DFT results

Q: What does r2SCAN+rVV10 give for AcBi<sub>2</sub>Rb<sub>3</sub>Se<sub>6</sub> in C2/m?
A: The hole mass 2° off the a-axis is 1.3 mₑ, the hole effective mass along the b axis is 1.4 mₑ and the m* of holes at 2° from the normal to (001) is 32 mₑ.

Task: estimate the DFT-r2SCAN result for Ac3Al2RhO9 in P-3m1.
Answer: m<sub>h</sub> (∥ ab) 3.1 mₑ and hole effective mass along the c axis 3.3 mₑ

Q: What does r2SCAN+rVV10 give for MoS<sub>4</sub>Ta in Pm?
A: The m*<sub>e</sub> (∥ layers) is 0.68 mₑ, the electron density-of-states effective mass is 2.6 mₑ, the electron effective density of states (Nc) at room temperature is 1e+20 cm^-3, the separation between the lowest conduction band and the next one of the same spin is 1.72 eV, the effective mass of a hole (m*<sub>h</sub>) is 1.2 mₑ and the in-plane hole mass is 0.81 mₑ.

Task: estimate the r2SCAN+rVV10 result for ordered Ba<sub>3</sub>PI<sub>1.5</sub>Br<sub>0.5</sub> in C2/m.
Answer: Fermi-level density of states g(E<sub>F</sub>) in the presence of SOC 0.41 per eV per atom

Q: What does DFT-r2SCAN give for MnRhAs2 in P-3m1?
A: The elastic constant C<sub>11</sub> is 161 GPa, the elastic constant C<sub>12</sub> is 84.5 GPa, the elastic constant C<sub>13</sub> is 77.3 GPa, the elastic constant C<sub>33</sub> is 177 GPa, the elastic constant C<sub>44</sub> is 60.3 GPa and the elastic constant C<sub>14</sub> is 9.2 GPa.

Task: estimate the r2SCAN+rVV10 result for PdSe<sub>2</sub> (palladium diselenide) in R-3m.
Answer: 4d-projected electron count per Pd site in the occupied bands 8.7, centroid of the occupied Pd 4d PDOS (E<sub>F</sub> = 0) -4.21 eV, 4p-projected electron count per Se site in the occupied bands 4.3 and centroid of the occupied Se 4p PDOS (E<sub>F</sub> = 0) -3.48 eV

Q: What does r2SCAN+rVV10 give for LiHCO3 in P-1?
A: The electron band mass is 3.10 mₑ.

Q: What does DFT-r2SCAN give for Ca<sub>3</sub>Ge<sub>4</sub>Pd<sub>4</sub> in Immm?
A: The absorption cross section per unit volume of a small sphere in water from 400 to 700 nm is 28 μm²/μm³ and the absorption cross section per unit volume of a small sphere in water from 700 to 1350 nm is 9.0 μm²/μm³.

Q: What does DFT-r2SCAN give for CoFeHfSi<sub>2</sub> in I-4m2?
A: The V<sub>zz</sub>(Hf) is -10.9 ×10²¹ V/m², the asymmetry parameter of the electric field gradient at Hf is 0.00, the absolute value of eQV_zz/h at the hafnium nucleus is 891 MHz, the highest pure quadrupole resonance frequency of hafnium is 191 MHz, the V<sub>zz</sub>(Fe) is 0.68 ×10²¹ V/m² and the asymmetry parameter of the electric field gradient at Fe is 0.00.

Q: What does DFT-r2SCAN give for Au<sub>3</sub>Ge<sub>2</sub>Sr<sub>3</sub> in Cmcm?
A: The nearest-neighbour Au–Ge distance is 2.57 Å and the nearest-neighbour Sr–Au distance is 3.19 Å.

Task: estimate the DFT-r2SCAN result for Pd3Pt3B2 in Cmcm.
Answer: reflectance at a wavelength of 450 nm 50 %, reflectance at a wavelength of 550 nm 52 %, reflectance at a wavelength of 633 nm 56 % and reflectance at a wavelength of 650 nm 57 %

Task: estimate the DFT-r2SCAN result for Cu<sub>5</sub>RuY<sub>6</sub> in Cmmm.
Answer: K<sub>0</sub> 80 GPa